Relaxed structures from a DFT study of Br on C's site in B4C (Cm)

They can include metastable forms and reference structures, such as a clean host or a free molecule. Learned potentials proposed many of the starting structures, and made any amorphous part.

A periodic cell (B96BrC23, charge -1, net moment 2 μB), relaxed in HSE06 with forces of up to 0.13 eV/Å left:
120
Lattice="-4.8622 0 8.8409 -8.7521 -5.594 -0.0004 8.7521 -5.594 0.0004" pbc="T T T"
B -4.387 -8.366 0.016
B 4.358 -8.396 0.002
B 8.716 -5.605 0.008
B 0.916 -7.047 0.442
B 0.831 -9.76 0.52
B 5.216 -6.95 0.515
B -3.498 -6.942 0.547
B -3.509 -4.228 0.541
B 0.884 -4.17 0.488
B 5.221 -4.225 0.521
B 0.822 -1.463 0.534
B -2.023 -9.304 1.341
B -1.982 -7.517 1.323
B -6.432 -6.534 1.326
B -0.523 -6.55 1.321
B 2.408 -6.499 1.275
B -6.429 -4.711 1.308
B 2.391 -4.687 1.315
B -2.004 -3.675 1.328
B -2.032 -1.889 1.335
B -0.611 -10.285 1.427
B 3.797 -7.493 1.418
B -0.556 -4.699 1.352
B -4.968 -3.727 1.449
B 3.799 -3.676 1.44
B -0.622 -0.914 1.431
B -4.944 -7.447 1.463
B 1.03 -7.083 2.15
B 0.963 -4.2 2.227
B 0.866 -9.741 2.281
B 5.291 -6.959 2.265
B -3.367 -6.918 2.305
B -3.414 -4.222 2.293
B 5.303 -4.205 2.273
B 0.818 -1.515 2.31
B -7.096 -5.626 2.639
B 0.083 -5.692 2.742
B 1.841 -5.623 2.726
B -2.545 -8.398 2.803
B -2.585 -2.76 2.801
B -4.344 -8.363 2.912
B -8.815 -5.603 2.909
B -4.37 -2.795 2.902
C -2.994 -5.55 3.029
C 0.992 -8.384 3.072
C 5.423 -5.583 3.101
C 0.89 -2.903 3.149
B 4.077 -5.59 3.558
B -1.47 -5.295 3.616
B -0.322 -7.888 3.687
B -0.477 -3.325 3.773
Br -5.648 -5.581 3.918
C -1.672 -8.443 4.126
C -0.418 -6.394 4.146
C 2.736 -5.598 4.068
C -1.749 -2.696 4.136
C -5.091 -8.446 4.408
B 1.858 -8.329 4.396
C -9.502 -5.586 4.408
B 6.272 -5.582 4.446
B 1.843 -2.862 4.408
C -5.089 -2.726 4.417
B -2.832 -5.517 4.552
B -1.6 -9.759 4.939
B -1.734 -7.061 4.921
B 2.782 -6.934 4.95
B 2.771 -4.252 4.945
B -1.674 -4.097 4.939
B -5.931 -7.158 5.014
B -5.932 -4.014 5.026
B -1.611 -1.4 4.955
B -0.021 -6.432 5.711
B -4.463 -9.329 5.781
B -4.434 -7.549 5.813
B -8.842 -6.483 5.763
B -8.84 -4.691 5.758
B -0.104 -4.574 5.814
B -4.453 -3.615 5.842
B -4.458 -1.846 5.794
B -3.025 -10.275 5.877
B -7.413 -7.484 5.857
B 1.345 -7.459 5.9
B -3.074 -6.487 5.907
B -7.426 -3.672 5.86
B 1.337 -3.686 5.896
B -3.03 -0.874 5.89
B -3.099 -4.614 5.952
B -1.505 -9.752 6.697
B -5.886 -6.984 6.713
B -1.498 -6.994 6.665
B 2.849 -6.946 6.708
B -5.898 -4.184 6.72
B 2.849 -4.228 6.703
B -1.536 -4.132 6.705
B -1.513 -1.4 6.705
B -5.017 -8.419 7.224
B -9.382 -5.581 7.218
B -0.642 -5.554 7.169
B -5.033 -2.757 7.242
B -6.806 -8.389 7.344
B -11.183 -5.581 7.339
B -2.418 -5.573 7.327
B -6.816 -2.776 7.344
C -1.349 -8.369 7.51
C -5.744 -5.586 7.482
C 2.971 -5.587 7.54
C -1.371 -2.757 7.545
B -2.699 -8.402 7.944
B -7.079 -5.585 8.012
B 1.618 -5.59 7.994
B -2.723 -2.799 7.976
C -4.036 -8.431 8.465
C -8.42 -5.585 8.504
C 0.28 -5.586 8.49
C -4.063 -2.793 8.493
C -7.531 -8.395 8.823
C -11.931 -5.61 8.814
B -4.839 -5.604 8.783
C -3.103 -5.595 8.779
C -7.538 -2.777 8.821

A periodic cell (B96BrC23, charge -2, net moment 1 μB), relaxed in HSE06 with forces of up to 0.15 eV/Å left:
120
Lattice="-4.8622 0 8.8409 -8.7521 -5.594 -0.0004 8.7521 -5.594 0.0004" pbc="T T T"
B 8.707 -5.581 0.004
B -4.385 -2.83 0.022
B 4.358 -2.79 0.002
B 0.917 -4.135 0.436
B 0.814 -9.718 0.531
B -3.501 -6.965 0.54
B 0.893 -7.006 0.459
B 5.224 -6.966 0.521
B 5.216 -4.235 0.519
B 0.828 -1.425 0.514
B -3.494 -4.252 0.553
B -2.036 -9.302 1.343
B -1.991 -7.52 1.318
B -6.436 -6.479 1.311
B -0.535 -6.478 1.313
B 2.391 -6.505 1.303
B -6.438 -4.653 1.322
B 2.41 -4.684 1.254
B -0.517 -4.642 1.313
B -1.977 -3.684 1.327
B -2.02 -1.897 1.337
B -0.627 -10.27 1.425
B -4.967 -7.453 1.447
B 3.804 -7.51 1.436
B 3.792 -3.687 1.411
B -0.616 -0.899 1.426
B -4.942 -3.741 1.47
B 1.036 -4.107 2.139
B 0.972 -6.985 2.187
B 0.796 -9.652 2.315
B -3.415 -6.972 2.294
B 5.308 -6.987 2.274
B -3.343 -4.29 2.312
B 5.287 -4.226 2.265
B 0.86 -1.446 2.28
B -7.104 -5.554 2.638
B 1.831 -5.558 2.71
B 0.08 -5.501 2.729
B -2.594 -8.43 2.821
B -2.539 -2.795 2.808
B -4.38 -8.388 2.894
B -8.82 -5.578 2.907
B -4.341 -2.828 2.912
C -2.973 -5.664 3.036
C 0.832 -8.25 3.134
C 5.419 -5.607 3.102
C 0.986 -2.809 3.063
B 4.069 -5.601 3.549
B -1.398 -6.074 3.602
B -0.609 -7.689 3.678
B -0.332 -3.327 3.675
Br -5.643 -5.593 3.916
C 2.729 -5.589 4.058
C -1.663 -2.735 4.127
C -1.775 -8.498 4.163
C -0.455 -4.814 4.157
C -5.097 -8.462 4.41
B 1.777 -8.311 4.397
C -9.504 -5.602 4.408
B 6.269 -5.607 4.448
B 1.848 -2.861 4.387
C -5.097 -2.738 4.401
B -2.755 -5.676 4.54
B -1.608 -9.791 4.949
B 2.754 -6.94 4.933
B 2.775 -4.254 4.942
B -1.714 -4.11 4.935
B -1.599 -1.425 4.937
B -5.941 -7.173 5.013
B -1.714 -7.127 5
B -5.947 -4.011 5
B -0.031 -4.762 5.704
B -4.464 -9.343 5.79
B -4.457 -7.567 5.829
B -0.124 -6.611 5.842
B -8.845 -6.501 5.761
B -8.844 -4.71 5.76
B -4.439 -3.642 5.802
B -4.468 -1.863 5.769
B -3.03 -10.309 5.884
B -7.431 -7.512 5.851
B 1.321 -7.489 5.898
B -3.067 -4.694 5.884
B -7.429 -3.692 5.851
B 1.334 -3.729 5.895
B -3.03 -0.908 5.877
B -3.106 -6.561 5.96
B -1.514 -9.788 6.705
B -1.558 -7.054 6.729
B -5.907 -6.999 6.709
B 2.846 -6.957 6.693
B -5.895 -4.195 6.697
B -1.504 -4.186 6.671
B 2.842 -4.236 6.699
B -1.51 -1.435 6.696
B -5.04 -8.425 7.231
B -9.385 -5.607 7.219
B -0.65 -5.631 7.177
B -5.021 -2.766 7.214
B -6.824 -8.408 7.337
B -11.187 -5.605 7.336
B -2.423 -5.598 7.326
B -6.808 -2.793 7.338
C -5.748 -5.593 7.465
C 2.961 -5.597 7.534
C -1.347 -2.812 7.514
C -1.375 -8.442 7.561
B -2.699 -2.805 7.939
B -2.728 -8.373 7.975
B -7.075 -5.599 8.014
B 1.603 -5.595 7.976
C -4.073 -8.393 8.479
C -8.418 -5.604 8.503
C 0.275 -5.597 8.499
C -4.037 -2.75 8.455
C -7.54 -8.41 8.817
C -11.938 -5.576 8.811
B -4.83 -5.581 8.76
C -3.093 -5.571 8.764
C -7.531 -2.789 8.821

A periodic cell (B96BrC23, charge -3), relaxed in HSE06 with forces of up to 0.15 eV/Å left:
120
Lattice="-4.8622 0 8.8409 -8.7521 -5.594 -0.0004 8.7521 -5.594 0.0004" pbc="T T T"
B 8.703 -5.58 0.004
B -4.383 -2.831 0.024
B 0.921 -4.138 0.436
B 0.814 -9.715 0.533
B -3.5 -6.966 0.538
B 0.886 -7.007 0.472
B 5.224 -6.963 0.513
B 5.218 -4.235 0.514
B 0.833 -1.424 0.51
B -3.492 -4.25 0.557
B -2.035 -9.296 1.344
B -1.991 -7.515 1.324
B -6.437 -6.475 1.31
B -0.535 -6.471 1.33
B 2.392 -6.504 1.304
B 2.415 -4.685 1.251
B -6.44 -4.648 1.326
B -0.51 -4.645 1.317
B -1.975 -3.687 1.335
B -2.02 -1.899 1.333
B -0.628 -10.267 1.425
B -4.968 -7.454 1.44
B 3.804 -7.506 1.431
B 3.793 -3.686 1.403
B -0.615 -0.899 1.423
B -4.943 -3.736 1.47
B 1.046 -4.105 2.136
B 0.97 -6.978 2.203
B 0.792 -9.644 2.324
B -3.421 -6.968 2.289
B 5.307 -6.983 2.269
B -3.35 -4.289 2.315
B 5.287 -4.222 2.261
B 0.862 -1.443 2.277
B -7.103 -5.55 2.643
B 1.842 -5.557 2.707
B -2.592 -8.425 2.823
B 0.09 -5.489 2.752
B -2.545 -2.789 2.807
B -4.381 -8.388 2.889
B -8.821 -5.576 2.906
B -4.343 -2.826 2.911
C -2.986 -5.659 3.027
C 5.42 -5.602 3.1
C 0.975 -2.805 3.06
C 0.836 -8.243 3.152
B 4.07 -5.608 3.549
B -1.445 -6.02 3.608
B -0.362 -3.31 3.67
B -0.585 -7.636 3.753
Br -5.634 -5.6 3.916
C 2.734 -5.595 4.062
C -0.454 -4.785 4.11
C -1.686 -2.722 4.131
C -1.774 -8.48 4.156
C -5.101 -8.464 4.406
B 1.784 -8.314 4.407
C -9.506 -5.598 4.408
B 1.837 -2.867 4.386
C -5.09 -2.743 4.406
B 6.268 -5.595 4.45
B -2.795 -5.696 4.554
B -1.607 -9.771 4.948
B 2.752 -6.947 4.939
B 2.78 -4.255 4.939
B -1.727 -4.134 4.901
B -1.61 -1.419 4.939
B -5.944 -7.181 5.013
B -1.702 -7.097 4.992
B -5.937 -4.017 5.004
B -0.005 -4.816 5.659
B -4.462 -9.338 5.793
B -4.458 -7.566 5.839
B -7.436 -7.522 5.848
B -0.119 -6.645 5.843
B -8.85 -6.504 5.759
B -8.843 -4.711 5.76
B -4.429 -3.643 5.805
B -4.468 -1.864 5.771
B -3.027 -10.3 5.886
B 1.318 -7.51 5.924
B -3.059 -4.69 5.885
B 1.334 -3.754 5.89
B -7.417 -3.704 5.857
B -3.033 -0.9 5.879
B -3.127 -6.556 5.963
B -1.493 -4.199 6.647
B -1.511 -9.787 6.707
B -1.543 -7.057 6.745
B -5.913 -7.006 6.709
B 2.849 -6.966 6.697
B -5.884 -4.204 6.702
B 2.847 -4.239 6.697
B -1.513 -1.437 6.696
B -5.044 -8.429 7.234
B -9.386 -5.609 7.217
B -0.66 -5.634 7.172
B -5.013 -2.772 7.217
B -6.827 -8.417 7.334
B -11.188 -5.603 7.336
B -2.424 -5.625 7.327
B -6.796 -2.804 7.345
C -5.747 -5.602 7.471
C 2.961 -5.601 7.532
C -1.333 -2.819 7.502
C -1.377 -8.454 7.573
B 1.588 -5.591 7.931
B -2.69 -2.838 7.907
B -2.728 -8.352 7.976
B -7.072 -5.599 8.022
C -4.075 -8.389 8.482
C -8.419 -5.602 8.501
C 0.275 -5.595 8.492
C -4.021 -2.752 8.452
C -7.539 -8.41 8.816
C -11.94 -5.573 8.811
B -4.825 -5.585 8.767
C -3.088 -5.577 8.765
C -7.528 -2.788 8.823
B -0.502 -2.791 8.836

A periodic cell (B96BrC23, charge +1), relaxed in HSE06 with forces of up to 0.16 eV/Å left:
120
Lattice="-4.8622 0 8.8409 -8.7521 -5.594 -0.0004 8.7521 -5.594 0.0004" pbc="T T T"
B 4.311 -8.384 0.008
B 8.714 -5.602 0.008
B 4.325 -2.814 0.008
B 0.828 -9.757 0.522
B -3.632 -6.964 0.525
B 0.874 -7.038 0.541
B 5.207 -6.961 0.531
B -3.653 -4.243 0.517
B 0.879 -4.163 0.539
B 5.205 -4.245 0.536
B 0.83 -1.445 0.521
B -2.054 -7.554 1.328
B -6.417 -6.513 1.3
B -6.419 -4.696 1.296
B -2.079 -3.637 1.329
B -0.61 -10.286 1.439
B -2.042 -9.328 1.351
B 2.381 -6.496 1.361
B 2.386 -4.705 1.361
B -2.036 -1.879 1.354
B -0.609 -0.911 1.441
B -5.006 -7.512 1.462
B 3.777 -7.474 1.455
B -0.506 -6.53 1.482
B -0.471 -4.68 1.501
B -5.015 -3.684 1.461
B 3.779 -3.719 1.457
B -1.972 -5.499 1.561
B 0.902 -9.751 2.265
B -3.5 -6.986 2.284
B 0.969 -7.018 2.318
B 5.286 -6.967 2.287
B -3.513 -4.208 2.29
B 0.98 -4.179 2.325
B 5.287 -4.227 2.286
B 0.903 -1.451 2.265
B -7.04 -5.602 2.64
B -2.584 -8.404 2.79
C -2.975 -5.594 2.818
B 1.874 -5.601 2.819
B -2.594 -2.787 2.795
B -4.381 -8.392 2.941
B -8.779 -5.599 2.912
B -4.388 -2.796 2.941
B 0.108 -5.602 2.994
C 1.067 -8.404 3.122
C 5.447 -5.598 3.097
C 1.066 -2.795 3.126
B -0.287 -8.406 3.597
B 4.115 -5.598 3.588
B -0.286 -2.789 3.606
Br -5.608 -5.596 3.942
C -1.63 -8.399 4.077
C 2.788 -5.598 4.124
C -1.633 -2.799 4.074
B -2.417 -5.597 4.312
C -9.482 -5.599 4.404
C -0.682 -5.601 4.425
B 6.297 -5.6 4.424
C -5.086 -8.446 4.453
B 1.907 -8.363 4.457
C -5.087 -2.75 4.454
B 1.911 -2.835 4.458
B -1.583 -9.758 4.949
B -1.571 -7.03 4.932
B -1.567 -4.168 4.935
B -1.584 -1.442 4.949
B 2.799 -6.943 4.986
B 2.8 -4.254 4.986
B -5.92 -7.132 5.082
B -5.921 -4.064 5.083
B -4.449 -9.318 5.813
B -4.424 -7.525 5.835
B -8.829 -6.499 5.777
B -3.026 -6.496 5.811
B -0.075 -6.499 5.785
B -8.826 -4.708 5.773
B -3.023 -4.694 5.81
B -0.072 -4.702 5.781
B -4.426 -3.678 5.838
B -4.448 -1.885 5.81
B -3.025 -10.289 5.859
B -7.41 -7.491 5.895
B 1.348 -7.473 5.883
B -7.413 -3.702 5.896
B 1.349 -3.719 5.887
B -3.027 -0.905 5.862
B -1.514 -9.771 6.692
B -1.52 -7.017 6.678
B 2.858 -6.967 6.73
B -1.516 -4.179 6.682
B 2.858 -4.227 6.73
B -1.517 -1.428 6.691
B -5.917 -6.948 6.805
B -5.921 -4.246 6.804
B -9.39 -5.601 7.21
B -0.643 -5.599 7.213
B -5.018 -8.399 7.257
B -11.187 -5.599 7.31
B -2.426 -5.598 7.303
B -5.019 -2.798 7.257
B -6.819 -8.399 7.356
B -6.823 -2.796 7.354
C -1.395 -8.388 7.507
C -1.389 -2.809 7.511
C 2.969 -5.598 7.55
C -5.869 -5.595 7.663
B -2.733 -8.399 7.988
B 1.621 -5.598 8.022
B -2.727 -2.799 7.99
C -4.061 -8.397 8.532
C -8.573 -5.602 8.522
C 0.279 -5.602 8.517
C -4.06 -2.804 8.53
B -7.09 -5.589 8.661
C -7.551 -8.405 8.826
C -11.929 -5.601 8.794
B -4.806 -5.601 8.819
C -3.129 -5.601 8.817
C -7.563 -2.797 8.82

A periodic cell (B96BrC23, charge +3), relaxed in DD-RSH-CAM with forces of up to 0.16 eV/Å left:
120
Lattice="-4.8622 0 8.8409 -8.7521 -5.594 -0.0004 8.7521 -5.594 0.0004" pbc="T T T"
B 4.334 -8.393 0.012
B 8.71 -5.6 0.004
B 4.336 -2.808 0.012
B 0.829 -9.756 0.517
B 0.865 -7.052 0.524
B -3.564 -6.963 0.525
B 5.213 -6.961 0.542
B -3.567 -4.236 0.526
B 5.215 -4.239 0.542
B 0.867 -4.146 0.524
B 0.829 -1.443 0.517
B -6.417 -6.507 1.297
B -6.417 -4.698 1.293
B -0.608 -10.28 1.437
B -2.027 -9.304 1.362
B -2.088 -7.519 1.351
B -0.548 -6.518 1.433
B 2.35 -6.509 1.362
B -0.545 -4.675 1.43
B 2.353 -4.694 1.36
B -2.092 -3.683 1.353
B -2.025 -1.899 1.359
B -0.61 -0.913 1.44
B -4.991 -7.476 1.452
B 3.772 -7.494 1.455
B -4.996 -3.717 1.452
B 3.774 -3.701 1.456
B -1.875 -5.588 2.011
B 0.901 -9.747 2.261
B -3.497 -6.971 2.315
B 0.931 -7.031 2.308
B 5.296 -6.972 2.295
B -3.5 -4.224 2.315
B 0.933 -4.166 2.308
B 5.296 -4.223 2.294
B 0.9 -1.451 2.261
B -7.047 -5.6 2.639
B -2.591 -8.396 2.817
B 1.825 -5.598 2.809
B -2.593 -2.798 2.818
B -4.39 -8.4 2.938
B -8.782 -5.598 2.913
B -4.39 -2.792 2.939
C -3.02 -5.595 2.969
B 0.048 -5.598 3.007
C 1.048 -8.401 3.116
C 5.438 -5.597 3.111
C 1.047 -2.797 3.115
B -0.296 -8.416 3.623
B 4.099 -5.597 3.603
B -0.296 -2.779 3.623
Br -5.617 -5.596 3.937
C -1.641 -8.386 4.099
C 2.75 -5.597 4.1
C -1.641 -2.809 4.098
C -5.086 -8.456 4.436
B 1.9 -8.349 4.442
C -9.478 -5.598 4.405
B -2.454 -5.599 4.434
B 6.304 -5.599 4.43
B 1.901 -2.848 4.439
C -5.086 -2.74 4.437
C -0.704 -5.6 4.465
B -1.583 -9.752 4.957
B -5.915 -7.149 5.043
B -1.578 -7.034 4.972
B 2.792 -6.934 4.975
B 2.791 -4.262 4.975
B -1.576 -4.163 4.973
B -5.915 -4.047 5.047
B -1.583 -1.445 4.957
B -4.448 -9.337 5.803
B -4.412 -7.55 5.813
B -8.827 -6.5 5.772
B -0.077 -6.499 5.809
B -8.825 -4.702 5.769
B -0.076 -4.703 5.804
B -4.413 -3.653 5.818
B -4.444 -1.866 5.8
B -3.016 -10.289 5.867
B -7.407 -7.497 5.876
B 1.344 -7.469 5.886
B -3.033 -6.506 5.862
B -3.03 -4.686 5.858
B -7.409 -3.694 5.881
B 1.343 -3.722 5.887
B -3.018 -0.902 5.87
B -1.504 -9.766 6.704
B -5.874 -6.991 6.738
B -1.517 -7.023 6.715
B 2.859 -6.956 6.723
B -5.876 -4.203 6.74
B -1.513 -4.173 6.715
B 2.856 -4.238 6.722
B -1.506 -1.429 6.704
B -5.011 -8.417 7.245
B -9.391 -5.597 7.219
B -0.645 -5.599 7.245
B -5.01 -2.777 7.246
B -11.183 -5.597 7.327
B -2.435 -5.598 7.336
B -6.813 -8.403 7.352
B -6.812 -2.79 7.354
C -1.379 -8.397 7.53
C -5.752 -5.597 7.527
C 2.971 -5.597 7.545
C -1.376 -2.798 7.529
B -7.126 -5.599 7.938
B -2.725 -8.409 7.99
B 1.626 -5.598 8.02
B -2.722 -2.786 7.989
C -4.065 -8.397 8.519
C -8.444 -5.598 8.509
C 0.29 -5.598 8.538
C -4.062 -2.799 8.518
C -7.549 -8.396 8.824
C -11.93 -5.599 8.795
B -4.852 -5.6 8.813
C -3.162 -5.599 8.822
C -7.551 -2.8 8.824

A periodic cell (B96BrC23, charge +2, net moment 1 μB), relaxed in DD-RSH-CAM with forces of up to 0.25 eV/Å left:
120
Lattice="-4.8622 0 8.8409 -8.7521 -5.594 -0.0004 8.7521 -5.594 0.0004" pbc="T T T"
B 4.331 -8.395 0.014
B 8.714 -5.6 0.005
B 4.339 -2.809 0.015
B 0.832 -9.756 0.519
B -3.574 -6.97 0.534
B 0.859 -7.049 0.534
B 5.215 -6.962 0.542
B -3.578 -4.237 0.532
B 5.211 -4.247 0.545
B 0.868 -4.148 0.53
B 0.833 -1.443 0.517
B -2.067 -7.521 1.34
B -6.414 -6.511 1.297
B -6.414 -4.698 1.294
B -0.607 -10.282 1.437
B -2.033 -9.314 1.357
B -0.559 -6.533 1.408
B 2.368 -6.497 1.365
B -0.522 -4.659 1.425
B 2.375 -4.705 1.367
B -2.079 -3.682 1.351
B -2.025 -1.897 1.359
B -0.608 -0.913 1.439
B -4.991 -7.488 1.456
B 3.777 -7.485 1.455
B -4.994 -3.711 1.454
B 3.778 -3.713 1.458
B -1.86 -5.526 1.964
B 0.904 -9.746 2.263
B -3.494 -6.971 2.307
B 0.941 -7.018 2.298
B 5.296 -6.971 2.292
B -3.501 -4.225 2.314
B 0.959 -4.169 2.299
B 5.296 -4.226 2.292
B 0.903 -1.452 2.262
B -7.043 -5.601 2.638
B -2.582 -8.398 2.803
B 1.827 -5.601 2.807
B -2.587 -2.796 2.81
B -4.381 -8.395 2.937
B -8.779 -5.598 2.913
C -3.014 -5.597 2.947
B -4.383 -2.795 2.939
B 0.008 -5.59 2.976
C 1.056 -8.395 3.112
C 5.44 -5.599 3.108
C 1.057 -2.797 3.115
B -0.292 -8.402 3.604
B 4.091 -5.598 3.57
B -0.291 -2.792 3.611
Br -5.609 -5.591 3.931
C -1.634 -8.39 4.092
C 2.755 -5.599 4.101
C -1.634 -2.808 4.093
C -5.082 -8.455 4.438
B 1.902 -8.351 4.441
C -9.477 -5.599 4.405
B -2.457 -5.599 4.415
B 6.302 -5.6 4.428
B 1.905 -2.846 4.441
C -5.082 -2.742 4.438
C -0.703 -5.6 4.457
B -1.58 -9.753 4.954
B -5.914 -7.146 5.05
B -1.576 -7.031 4.962
B 2.795 -6.935 4.974
B 2.796 -4.263 4.974
B -1.575 -4.168 4.966
B -1.58 -1.445 4.954
B -5.913 -4.049 5.05
B -4.446 -9.334 5.804
B -4.413 -7.546 5.819
B -8.824 -6.501 5.775
B -0.076 -6.498 5.804
B -8.822 -4.704 5.771
B -0.074 -4.705 5.799
B -4.413 -3.657 5.822
B -4.444 -1.869 5.8
B -3.015 -10.29 5.864
B -7.405 -7.498 5.88
B 1.347 -7.469 5.883
B -3.03 -6.504 5.854
B -3.028 -4.69 5.852
B -7.407 -3.695 5.881
B 1.346 -3.723 5.886
B -3.017 -0.904 5.867
B -1.504 -9.767 6.702
B -5.879 -6.987 6.748
B -1.514 -7.023 6.707
B 2.86 -6.958 6.723
B -5.881 -4.208 6.746
B -1.511 -4.176 6.71
B 2.859 -4.237 6.723
B -1.506 -1.431 6.702
B -5.008 -8.415 7.248
B -9.39 -5.599 7.219
B -0.644 -5.601 7.24
B -5.008 -2.78 7.247
B -11.182 -5.598 7.323
B -2.431 -5.6 7.332
B -6.812 -8.405 7.355
B -6.812 -2.793 7.354
C -1.38 -8.397 7.527
C -5.764 -5.595 7.542
C 2.971 -5.598 7.547
C -1.375 -2.802 7.527
B -2.723 -8.4 7.996
B 1.627 -5.598 8.027
B -2.718 -2.793 7.996
B -7.11 -5.599 8.064
C -4.062 -8.399 8.523
C -8.47 -5.603 8.519
C 0.288 -5.604 8.534
C -4.058 -2.798 8.52
C -7.544 -8.401 8.829
C -11.927 -5.6 8.795
B -4.824 -5.596 8.802
C -3.153 -5.605 8.812
C -7.548 -2.808 8.826

A periodic cell (B96BrC23, charge +1), relaxed in DD-RSH-CAM with forces of up to 0.18 eV/Å left:
120
Lattice="-4.8622 0 8.8409 -8.7521 -5.594 -0.0004 8.7521 -5.594 0.0004" pbc="T T T"
B 0.834 -9.748 0.508
B -3.515 -6.96 0.53
B 0.871 -7.027 0.52
B 5.215 -6.964 0.52
B -3.52 -4.249 0.536
B 5.218 -4.241 0.521
B 0.89 -4.147 0.49
B 0.837 -1.443 0.499
B -2.029 -9.304 1.332
B -2.005 -7.503 1.335
B -6.412 -6.503 1.289
B 2.395 -6.501 1.328
B -6.412 -4.692 1.29
B 2.414 -4.692 1.293
B -2.008 -3.7 1.336
B -2.028 -1.906 1.329
B -0.613 -10.281 1.413
B -4.963 -7.467 1.441
B 3.793 -7.503 1.429
B -0.558 -6.487 1.422
B -0.541 -4.658 1.402
B -4.964 -3.728 1.443
B 3.8 -3.694 1.427
B -0.613 -0.916 1.416
B 0.883 -9.732 2.249
B 1.014 -4.136 2.21
B 0.894 -1.45 2.245
B -3.43 -6.957 2.282
B 0.955 -6.993 2.262
B 5.304 -6.979 2.269
B -3.433 -4.261 2.299
B 5.301 -4.227 2.268
B -7.076 -5.593 2.624
B 1.897 -5.572 2.736
B -2.577 -8.412 2.777
B -2.572 -2.805 2.783
B -4.367 -8.387 2.917
B -8.799 -5.597 2.888
B 0.175 -5.502 2.854
B -4.362 -2.814 2.912
C -3.089 -5.616 3.029
C 1.02 -8.374 3.098
C 5.445 -5.604 3.087
C 1.059 -2.797 3.088
B -0.329 -8.347 3.611
B 4.107 -5.595 3.566
B -0.296 -2.858 3.576
B -1.728 -5.717 3.776
Br -5.666 -5.602 3.91
C -1.68 -8.394 4.103
C 2.769 -5.586 4.08
C -1.64 -2.819 4.09
C -0.378 -5.345 4.329
C -5.084 -8.45 4.436
B 1.889 -8.348 4.415
C -9.489 -5.605 4.388
B 6.294 -5.606 4.417
B 1.897 -2.848 4.426
C -5.085 -2.744 4.413
B -3.04 -5.787 4.597
B -1.589 -9.766 4.945
B 2.782 -6.93 4.943
B -1.615 -4.21 4.915
B -1.59 -1.454 4.941
B -1.83 -7.045 4.968
B 2.794 -4.257 4.96
B -5.921 -4.044 5.029
B -5.93 -7.152 5.05
B -0.113 -6.479 5.72
B -4.46 -9.335 5.809
B 1.318 -7.467 5.849
B -8.835 -6.505 5.758
B -8.828 -4.708 5.754
B -0.025 -4.69 5.758
B -4.433 -3.637 5.819
B -4.461 -1.862 5.781
B -3.021 -10.292 5.862
B -4.485 -7.568 5.898
B -7.42 -7.504 5.872
B -3.071 -4.688 5.925
B -7.415 -3.692 5.86
B 1.356 -3.716 5.895
B -3.025 -0.905 5.859
B -3.182 -6.546 6.052
B -1.503 -9.77 6.693
B -1.517 -7.021 6.658
B 2.838 -6.953 6.698
B -5.888 -4.205 6.728
B -1.512 -4.186 6.67
B 2.845 -4.243 6.72
B -1.507 -1.434 6.69
B -5.915 -6.996 6.756
B -9.381 -5.601 7.211
B -0.649 -5.594 7.198
B -5.027 -2.767 7.231
B -5.05 -8.436 7.274
B -11.178 -5.599 7.319
B -6.825 -2.786 7.337
B -6.828 -8.415 7.358
B -2.437 -5.609 7.359
C -1.373 -8.39 7.504
C -5.75 -5.592 7.523
C 2.966 -5.604 7.536
C -1.36 -2.812 7.506
B -2.727 -8.38 7.968
B -7.091 -5.594 8.031
B 1.617 -5.603 8.003
B -2.71 -2.795 7.961
C -4.061 -8.396 8.51
C -8.44 -5.602 8.499
C 0.277 -5.6 8.5
C -4.05 -2.783 8.477
C -7.538 -8.407 8.823
C -11.926 -5.594 8.787
B -4.855 -5.591 8.834
C -3.114 -5.595 8.817
B 3.854 -5.6 8.831
B -9.262 -2.813 8.838
C -7.539 -2.799 8.816
B -0.502 -2.799 8.839
